First-principles data

BaMo4Sb2O16 (space group C2/c); r2SCAN+rVV10; density 5.08 g/cc; ΔE vs. competing phases 34 meV per atom; cohesive energy 5.49 eV atom⁻¹
Ti4CN3 (space group #12); DFT (r2SCAN); volume 9.6 Å3/atom
half-Heusler MgNiBi(110) slab (space group #216), spin polarization neglected; DFT (r2SCAN); WF 4.21 eV
ScFe6Ge4 (space group #166); DFT (r2SCAN); magnetic moment per atom 0.00 Bohr magnetons per atom
Sr2CuNiN2 (space group #14); DFT (r2SCAN); shear elastic modulus 36 GPa; tensile modulus 94 GPa
strontium peroxide (space group #71); r2SCANh; formation energy per atom -2.06 eV atom⁻¹ [experiment: SrO2 (I4/mmm): formation enthalpy -633.4 kJ/mol (298 K)]
AuCu3-type LaPd3; DFT (r2SCAN); density 10.25 g/cc; cohesive energy 4.88 eV atom⁻¹; density of states at the Fermi level 0.23 per eV per atom
Y4GeS3(01-18) slab (space group #166); DFT-PBEsol; surface energy σ 0.72 J m-2